{"compound": "α-quartz SiO2 (10-10) slab, vicinal silanol coverage 7.6 nm⁻²", "system": "etch step (*O)2SiF2 + HF(g) → (*O)SiF3 + *OH (HF breaking the Si-O back bond; once the site has reacted with 1 HF), computational cell spanning 1.31 nm² in the surface plane", "method": "r2SCAN+rVV10", "zero-point correction to the activation barrier (from the adsorbed state) [eV]": -0.07, "zero-point correction to the transition-state energy (relative to the separated reactants) [eV]": 0.01, "zero-point correction to the adsorption energy before reaction [eV]": 0.08, "zero-point correction to the reaction energy (from the separated reactants to the product) [eV]": 0.10}
{"compound": "substitutional Zn on an Al site near the amorphous Al2O3/amorphous InGaZn4O7 interface", "system": "within a-Al2O3, 0.1 Å beyond interface 2, first shell of 4 O", "method": "hybrid DFT (HSE06)", "remark": "one site in one model; shallow levels aren't counted", "stable charge with the Fermi level at the VBM of amorphous InGaZn4O7 [e]": 0.00, "stable charge with the Fermi level at the CBM of amorphous InGaZn4O7 [e]": -1}
{"compound": "Hf0.5Zr0.5O2:Ga,P (6.25 and 6.25 cat%, respectively) in the monoclinic P21/c phase", "system": "zero stress, one Hf14Zr14Ga2P2O64 special quasirandom structure (SQS)", "method": "r2SCAN+rVV10", "monoclinic angle [degrees]": 98.2, "volume per cation site [Å³]": 34.63}
{"compound": "MgZnO2", "space_group": "Pmc21", "system": "Pt on Mg's site, an ordered alloy", "method": "DD-RSH-CAM", "distance from the Pt atom to its nearest neighbour, O (charge +3) [Å]": 1.87, "displacement of the Pt atom from the lattice site (charge +3) [Å]": 0.33, "distance from the Pt atom to its nearest neighbour, O (charge +2) [Å]": 1.99, "displacement of the Pt atom from the lattice site (charge +2) [Å]": 0.29, "distance from the Pt atom to its nearest neighbour, O (charge +1) [Å]": 2.05, "displacement of the Pt atom from the lattice site (charge +1) [Å]": 0.01}
{"compound": "rhenium", "space_group": "P6_3/mmc", "system": "substitutional La (La_Re)", "method": "optB86b-vdW on r2SCAN geometries", "remark": "not checked against measurements; may not be converged with the cell's size", "solution energy (against bulk La) [eV]": 3.77}
{"compound": "ferroelectric LiNbO3", "space_group": "R3c", "system": "Bi on Li's site", "method": "hybrid DFT (HSE06)", "remark": "spin-orbit coupling matters here, and is left out; the host's gap is unsure", "transition level above valence band (+4/+2) [eV]": 1.94, "transition level below conduction band (+4/+2) [eV]": 3.19}
{"compound": "HfAl2O5 with an amorphous structure", "system": "one N2 molecule, at one cell's bottleneck, in a ring of 3 Al, 1 Hf and 4 O atoms, centred 1.99 Å from the nearest atom of the undisturbed glass, closest contact N to O 2.11 Å", "method": "PBE0-D3(BJ) on r2SCAN+rVV10 geometries", "remark": "not checked against measurements; a learned potential made the glass; bonds of the glass change; for the intact gas, which may also react with the glass; the gas is partly an ion, which semilocal DFT favours; a lower path may be missing", "barrier to permeation (highest point of the easiest path through the glass, relative to the free gas) [eV]": 4.86, "barrier to diffusion (highest point of the easiest path through the glass, relative to the lowest site) [eV]": 4.03}
{"compound": "Pt(cyclo-C(CH2)CHCHCHCH)(CH3)3(ads) on Pt(111)", "method": "rev-vdW-DF2", "remark": "this method missed its lab check; an adsorbate's ring lies on the surface, and has nearly left its metal", "formation energy (against Pt(s), CH4(g) and H2(g)) [eV]": 7.42}